DFT results

According to DFT-r2SCAN, the clean, flat bcc Mo(110) surface (periodic surface cell of 112 Å²) (remark: not checked against measurements) has a k∥-conserving fraction of electron reflection of 1 and an interband reflection fraction for electrons of 0.07.
At the DFT-r2SCAN level, fcc Ir(110) roughened by a half-monolayer strip of its own atoms between two straight steps (neighbouring steps ca. 15.4 Å apart, surface area 84 Å² per cell) (remark: not checked against measurements) shows a k∥-conserving fraction of electron reflection of 0.46 and an interband reflection fraction for electrons of 0.35.
According to DFT-r2SCAN, hexagonal close-packed Ru(10$\bar{1}$0) with one Al adsorbate per cell (cut leaving the top layer 0.78 Å over the layer below, lateral cell area 92 Å²) (remark: not checked against measurements) has a k∥-conserving fraction of electron reflection of 0.71 and an interband reflection fraction for electrons of 0.55.
According to DFT-r2SCAN, pristine (110) surface of CsCl-type RhAl (periodic surface cell of 100 Å²) (remark: not checked against measurements) has a k∥-conserving fraction of electron reflection of 1 and an interband reflection fraction for electrons of 0.02.
According to DFT-r2SCAN, annealed N adlayer on CsCl-type NiAl(110), randomly deposited, areal density 6.5 atoms/nm² (averaged over 2 independent structures, in-plane cell area 93 Å²) (remark: not checked against measurements; some of the deposited atoms didn't stay) has a k∥-conserving fraction of electron reflection of 0.32 and an interband reflection fraction for electrons of 0.12.